First-principles data

ZnO (zinc(II) oxide), Li-Na pair (Li_Zn–Na_Zn), charge -1, spin 1/2, about C1 symmetry, nucleus: Zn with 4 O at 1.94 to 2.01 Å, 2.01 Å from the atom with the most spin | DD-PBE0 on HSE06 geometries (remark: the isotropic part lacks core polarization) | a_iso(⁶⁷Zn): -17.7 MHz | ⁶⁷Zn anisotropic hyperfine constant b (A∥ = a + 2b): 2.11 MHz
amorphous In-Ga-Zn oxide (In:Ga:Zn = 3:1:2), O atom (bonded to 2 In, 1 Ga and 1 Zn; 3.49 Å from the defect) at interstitial H (charge -1; as a hydroxyl; nearest metals Ga at 2.6 Å, In at 2.7 Å, In at 2.7 Å, Zn at 2.8 Å and Zn at 2.8 Å) | r2SCAN (remark: not checked against measurements; a learned potential made the glass; metals trap two of the electrons, and in HSE06 such forms are almost never as stable as charge +1; includes a lasting rearrangement of the glass; without the cell's charged background, about 0.2 eV higher per unit of positive charge; with the core hole its sign may differ) | ΔEB(O 1s, initial state) with respect to the pristine-film O average: 0.03 eV | initial-state O 1s core-level binding energy shift relative to the same atom in the defect-free structure: -0.16 eV